Computed values

1. Ag3Au4Pt (Immm, orthorhombic): r²SCAN nearest neighbours (Pt–Au) 2.75 Å, nearest neighbours (Ag–Au) 2.82 Å, nearest neighbours (Au–Au) 2.83 Å, nearest neighbours (Pt–Ag) 2.83 Å
2. BiIn2 (P6_3/mmc, hexagonal): r2SCAN+rVV10 nearest neighbours (In–Bi) 3.17 Å, nearest neighbours (In–In) 3.25 Å
3. Co4Sc5Zr (P4/mmm, tetragonal): r²SCAN nearest neighbours (Sc–Co) 2.68 Å, nearest neighbours (Zr–Zr) 3.16 Å
4. Rb2Nd2PaSe6 (C2/m): r2SCAN+rVV10 nearest neighbours (Pa–Se) 2.87 Å, nearest neighbours (Nd–Se) 2.96 Å, nearest neighbours (Rb–Se) 3.44 Å
5. Nb3TaTe8 (P-6m2, hexagonal): r2SCAN+rVV10 nearest neighbours (Nb–Te) 2.80 Å, nearest neighbours (Ta–Te) 2.80 Å
6. KHgCdCl5 (C2/c): r2SCAN+rVV10 nearest neighbours (Hg–Cl) 2.49 Å, nearest neighbours (Cd–Cl) 2.55 Å, nearest neighbours (K–Cl) 3.09 Å
7. K4LiPa3S8 (R-3m, rhombohedral): r2SCAN+rVV10 nearest neighbours (Pa–S) 2.75 Å, nearest neighbours (Li–S) 2.81 Å, nearest neighbours (K–S) 3.14 Å
8. B20 osmium monosilicide: r²SCAN nearest neighbours (Os–Si) 2.37 Å
9. Be2CsF8Tl (C2/m, monoclinic): r²SCAN nearest neighbours (Be–F) 1.48 Å, nearest neighbours (Tl–F) 2.16 Å, nearest neighbours (Cs–F) 3.08 Å
10. C4H4O4 (P21/c): r2SCAN+rVV10 nearest neighbours (H–O) 1.01 Å, nearest neighbours (C–H) 1.08 Å, nearest neighbours (C–O) 1.23 Å
11. Ba2MnPt3Sb4 (P-4m2): r2SCAN+rVV10 nearest neighbours (Pt–Sb) 2.69 Å, nearest neighbours (Mn–Sb) 2.76 Å, nearest neighbours (Ba–Sb) 3.58 Å
12. AuPt3Sn4Sr2 (P-4m2, tetragonal): r²SCAN nearest neighbours (Pt–Sn) 2.64 Å, nearest neighbours (Au–Sn) 2.72 Å, nearest neighbours (Sr–Pt) 3.52 Å